When a stack of monoclinic HfO2(010) between TiN(001) electrodes with 3.7 more O per nm² is calculated with DFT (PBEsol) (remark: one small model of the interface), the interfacial electron transfer into the electrode per unit area (Bader charge analysis) is -4.13 per nm².
When Al(CH₃)Cl₂(ads) on Rh(111) is calculated with rev-vdW-DF2 (remark: this method missed its lab check), the E_ad (negative = bound) is -2.06 eV and the E_f (vs. Al(s), CH₄(g), HCl(g), H₂(g)) is -3.59 eV.
When the gas-phase dissociative electron attachment e⁻ + SnMe3(NHMe) → SnMe2(NHMe)⁻ + CH3 is calculated with B2GP-PLYP-D3(BJ)//ωB97X-D3(BJ) (remark: not checked against measurements), the thermodynamic threshold energy at 0 K is 1.15 eV.
We ran r2SCAN meta-GGA on the vacancy (VCu) in copper (Cu) (Fm3̄m) (remark: the same calculation in PBEsol missed its lab check) and found that its Ω_rel is -3.9 Å³, its rate of change of formation energy with (111) in-plane biaxial tensile strain is 50 meV/% and its dE_f/dε (uniaxial stress ∥ [100], tensile ε > 0) is 7 meV/%.
We ran LAK on r2SCAN geometries on an H atom (neighbours In at 1.94 Å (which has 5 O), In at 1.96 Å (4 O); nearest O at 2.55 and 2.65 Å) at an O vacancy holding one H (charge +1; as H on metal; the missing O was bonded to 3 In; nearest metals In at 1.9 Å, In at 2.2 Å, In at 2.8 Å, In at 3.3 Å and In at 3.6 Å) in amorphous multicomponent oxide with In, Ga and Zn cations in a mole ratio of 10:1:1 (remark: such values missed their lab check, which had only other elements; a learned potential made the glass) and found that its ²H quadrupole coupling constant C_Q is 0.055 MHz and its EFG asymmetry parameter η is 0.20.
When an extra K atom in organosilicate glass (SiCOH) with two methyl groups to three Si (charge +1, mean over cells' lowest sites) is calculated with r2SCAN meta-GGA (remark: the glass is a bond-switching model), the Bader partial charge of potassium is 0.91 e and the net spin magnetization is 0 μ_B.
When the aqueous reaction H2O2 + Ge(OH)(GeH3)2(SiH3) → H2O + Ge(OH)(GeH3)2(OSiH3) (undissociated molecules at 1 mol/L in pure water, no explicit solvent) is calculated with PBE0-D3(BJ)/SMD//B3LYP-D4 (remark: checked against only a few measurements), the ΔG of reaction (25 °C) is -421.5 kJ mol⁻¹.
When a surface Ru atom (bonded to 6 Al and 4 Ru, and to C and O of the adsorbate; level with the adsorbate-free surface's top heavy atom) beside intact adsorbed hexafluoroacetylacetone (enol) on clean (110) surface of RuAl (surface coverage 1.00 nm⁻²) is calculated with PBEsol ΔSCF on r2SCAN+rVV10 geometries (remark: its lab check passed, but had no case like this), the Ru 3d5/2 core-level shift with respect to the substrate line is 0.37 eV.
We ran optB88-vdW//r2SCAN+rVV10 on HfCl4 adsorbed on a full inhibitor layer of (dimethylamino)trimethylsilane (bound by SiMe3(NMe2) + H* → SiC3H9* + C2H7N; 3.0 per nm²), less one molecule per cell, on m-ZrO₂(1̄11) hydroxylated with 4.5 bridging OH nm⁻² (slab cell with a surface area of 1.33 nm²) (remark: not checked against measurements; includes a rearrangement of the surface) and found that its molecular ΔE_ads (negative for binding) is -1.96 eV.
When the gas-phase reaction SiH3(OCH2CF3) → SiH2 + CF3CH2OH is calculated with ωB97M(2)//PBE0-D3(BJ) (remark: not checked against measurements), the heat of reaction at 298 K (ΔH, negative if exothermic) is 309.0 kJ mol⁻¹.
When the reaction Al(CH3)2* → AlCH3* + CH3* (decomposition of an adsorbed fragment; the group's CH3 moves to a surface Ga atom that is three or more bonds from its site, and its Al atom bonds to a surface N atom that is two bonds from its site) at two bonded surface atoms (Ga-H and N-Al(CH3)2) on GaN (101̄0) surface, otherwise clean (lateral cell area of 1.32 nm²) is calculated with HSE06-D3(BJ)//r2SCAN+rVV10 (remark: not checked against measurements), the ΔE_rxn is -0.50 eV.
When an isolated Ru atom on suspended defect-free single-layer 2H-MoS₂, strained 2% biaxially in tension (adatom at its binding site) is calculated with r2SCAN+rVV10, the Bader partial charge of ruthenium is 0.43 e, the μ_Ru (Hirshfeld) is 1.33 μ_B, the net spin magnetization is 2 μ_B, the minimum Ru–S distance is 2.26 angstrom and the minimum Ru–Mo distance is 2.66 angstrom.
We ran HSE06 hybrid DFT on interstitial As in HfZrO4 (Cmmm) (remark: a lower state may be missing; the host's gap may be too narrow; this method missed its lab check) and found that its transition level ε(-1/-3) measured from the VBM is 3.90 eV and its transition level ε(-1/-3) measured down from the CBM is 1.42 eV.
We ran transition-state theory on rev-vdW-DF2//r2SCAN+rVV10 on MoO2Cl2 adsorbed on a full inhibitor layer of trichloro(propyl)silane (bound by Si(nPr)Cl3 + H* → SiC3H7Cl2* + HCl; 2.7 per nm²) on amorphous Al₂O₃ surface with an OH density of 7.2 nm⁻² (slab cell with a surface area of 1.11 nm²) (remark: not checked against measurements; one patch of a glass that a learned potential made; the slab has a lower form; with estimated vibrations) and found that its E_a(molecular desorption, 400 °C) in the Arrhenius rate law is 0.47 eV, its log10(k_des/s⁻¹) for molecular desorption at 250 °C is 11.8 and its log10(k_des/s⁻¹) for molecular desorption at 400 °C is 12.9.
We ran rev-vdW-DF2 on the MoI(a) → Mo(a) + I(a) dissociation step on the Mo(110) facet (remark: this method missed its lab check) and found that its intrinsic activation energy of the surface step, from the adsorbed reactant is 0.15 eV.
We ran HISS on the F-for-O substitution in amorphous In-Ga oxide with 1 In to every 2 Ga (averaged over sites, Fermi level at E_C, chemical potentials from ½F₂ and ½O₂) (remark: a learned potential made the glass; not checked against measurements; some sites trap no further electrons; some of its traps are shallow in r2SCAN, and may ionise in a larger cell) and found that its formation energy in charge state -1 is 0.36 eV.